Computed values

With HSE06 at r²SCAN's lattice, we obtain for an aluminum–carbon defect pair (Al<sub>Zr</sub>–C<sub>O</sub>) in ordered Hf<sub>0.5</sub>Zr<sub>0.5</sub>O<sub>2</sub> (Pc, No. 7) (polar orthorhombic phase, Hf and Zr in alternate (001) planes, charge +3, at a 3-fold site of O, C1 symmetry) an average C–O bond length over 2 bonds to the defect C of 1.290 angstrom and an average Al–O bond length over 3 bonds to the defect Al of 1.831 angstrom.